{"compound": "L12 PtAu₃", "system": "[111] axis strained uniaxially by -1%", "method": "DFT (PBEsol)", "remark": "doubtful: the k-mesh, or the interpolation on it, may be too coarse", "average DOS within approximately ±0.2 eV of the Fermi level [states/eV per atom]": 0.458, "average vF [10⁵ m/s]": 6.864}